DFT results

amorphous Fe-Si (35 at.% Si, balance Fe) by DFT (r2SCAN) (remark: a learned potential made the glass) → specific heat capacity in the harmonic approximation at 500 K 0.517 J g⁻¹ K⁻¹, specific heat capacity in the harmonic approximation at 600 K 0.524 J g⁻¹ K⁻¹
amorphous Si73C27 at 2.321 g/cm³ by r²SCAN+rVV10 (remark: a learned potential made the glass) → specific heat capacity in the harmonic approximation at 500 K 0.913 J g⁻¹ K⁻¹, specific heat capacity in the harmonic approximation at 600 K 0.951 J g⁻¹ K⁻¹
amorphous Co-P-Ta (25 at.% P and 18 at.% Ta, balance Co) by DFT (r2SCAN) (remark: a learned potential made the glass) → specific heat capacity in the harmonic approximation at 100 K 0.171 J g⁻¹ K⁻¹, specific heat capacity in the harmonic approximation at 150 K 0.233 J g⁻¹ K⁻¹, specific heat capacity in the harmonic approximation at 200 K 0.269 J g⁻¹ K⁻¹, specific heat capacity in the harmonic approximation at 250 K 0.290 J g⁻¹ K⁻¹, specific heat capacity in the harmonic approximation at 300 K 0.302 J g⁻¹ K⁻¹, specific heat capacity in the harmonic approximation at 400 K 0.317 J g⁻¹ K⁻¹
amorphous Si-P-O (cation ratio Si:P = 75:25) by r²SCAN+rVV10 (remark: a learned potential made the glass) → specific heat capacity in the harmonic approximation at 500 K 0.963 J g⁻¹ K⁻¹, specific heat capacity in the harmonic approximation at 600 K 1.03 J g⁻¹ K⁻¹
amorphous Zr32.9Al3.7O47.6N15.9 by r²SCAN+rVV10 (remark: a learned potential made the glass) → specific heat capacity in the harmonic approximation at 100 K 0.172 J g⁻¹ K⁻¹, specific heat capacity in the harmonic approximation at 150 K 0.274 J g⁻¹ K⁻¹, specific heat capacity in the harmonic approximation at 200 K 0.354 J g⁻¹ K⁻¹, specific heat capacity in the harmonic approximation at 250 K 0.414 J g⁻¹ K⁻¹, specific heat capacity in the harmonic approximation at 300 K 0.457 J g⁻¹ K⁻¹, specific heat capacity in the harmonic approximation at 400 K 0.512 J g⁻¹ K⁻¹
amorphous Si-B-P-La-O (cation ratio Si:B:P:La = 63:19:10:8) by r²SCAN+rVV10 (remark: a learned potential made the glass) → specific heat capacity in the harmonic approximation at 100 K 0.257 J g⁻¹ K⁻¹, specific heat capacity in the harmonic approximation at 150 K 0.386 J g⁻¹ K⁻¹, specific heat capacity in the harmonic approximation at 200 K 0.496 J g⁻¹ K⁻¹, specific heat capacity in the harmonic approximation at 250 K 0.588 J g⁻¹ K⁻¹, specific heat capacity in the harmonic approximation at 300 K 0.666 J g⁻¹ K⁻¹, specific heat capacity in the harmonic approximation at 400 K 0.788 J g⁻¹ K⁻¹
amorphous Al38.6Sc6.8O27.3N27.3 by r²SCAN+rVV10 (remark: a learned potential made the glass) → specific heat capacity in the harmonic approximation at 500 K 0.961 J g⁻¹ K⁻¹, specific heat capacity in the harmonic approximation at 600 K 1.01 J g⁻¹ K⁻¹
amorphous Hf23.2Si7.4Al4.6O58.3N6.5 by r²SCAN+rVV10 (remark: a learned potential made the glass) → specific heat capacity in the harmonic approximation at 100 K 0.127 J g⁻¹ K⁻¹, specific heat capacity in the harmonic approximation at 150 K 0.193 J g⁻¹ K⁻¹, specific heat capacity in the harmonic approximation at 200 K 0.246 J g⁻¹ K⁻¹, specific heat capacity in the harmonic approximation at 250 K 0.288 J g⁻¹ K⁻¹, specific heat capacity in the harmonic approximation at 300 K 0.320 J g⁻¹ K⁻¹, specific heat capacity in the harmonic approximation at 400 K 0.364 J g⁻¹ K⁻¹
amorphous B-Mg-Si-Ca-O (cation ratio B:Mg:Si:Ca = 51:26:13:10) by r²SCAN+rVV10 (remark: a learned potential made the glass) → specific heat capacity in the harmonic approximation at 100 K 0.307 J g⁻¹ K⁻¹, specific heat capacity in the harmonic approximation at 150 K 0.479 J g⁻¹ K⁻¹, specific heat capacity in the harmonic approximation at 200 K 0.624 J g⁻¹ K⁻¹, specific heat capacity in the harmonic approximation at 250 K 0.744 J g⁻¹ K⁻¹, specific heat capacity in the harmonic approximation at 300 K 0.844 J g⁻¹ K⁻¹, specific heat capacity in the harmonic approximation at 400 K 0.996 J g⁻¹ K⁻¹
amorphous Li-Si-B-Al-O (cation ratio Li:Si:B:Al = 35:30:27:8) by r²SCAN+rVV10 (remark: a learned potential made the glass) → specific heat capacity in the harmonic approximation at 500 K 1.23 J g⁻¹ K⁻¹, specific heat capacity in the harmonic approximation at 600 K 1.31 J g⁻¹ K⁻¹
amorphous C31N28Si24H17 at 2.138 g/cm³ by r²SCAN+rVV10 (remark: a learned potential made the glass) → specific heat capacity in the harmonic approximation at 100 K 0.214 J g⁻¹ K⁻¹, specific heat capacity in the harmonic approximation at 150 K 0.388 J g⁻¹ K⁻¹, specific heat capacity in the harmonic approximation at 200 K 0.552 J g⁻¹ K⁻¹, specific heat capacity in the harmonic approximation at 250 K 0.699 J g⁻¹ K⁻¹, specific heat capacity in the harmonic approximation at 300 K 0.828 J g⁻¹ K⁻¹, specific heat capacity in the harmonic approximation at 400 K 1.03 J g⁻¹ K⁻¹
amorphous C-B (15 at.% B, balance C, 3.274 g/cm3) by r²SCAN+rVV10 (remark: a learned potential made the glass; the glass is under strong stress) → specific heat capacity in the harmonic approximation at 500 K 1.24 J g⁻¹ K⁻¹, specific heat capacity in the harmonic approximation at 600 K 1.43 J g⁻¹ K⁻¹